Computed values

At the PET-OMat-S+D3(BJ) (machine-learned potential) level, laitakarite (Bi4Se3) (R-3m, rhombohedral) (+3% (11-20) biaxial strain) shows an elastic strain energy of 10.03 meV/atom and an average in-plane stress (tensile positive) of 1.767 GPa.